Simulation summary

Ni2Co2SeS7 [P1]
functional: r²SCAN+Gutzwiller
quasiparticle mass renormalisation m*/m_DFT within the Gutzwiller approximation (GA): 1.19
RMS local magnetic moment along one axis on the most magnetic site (Gutzwiller approximation): 1.30 μ_B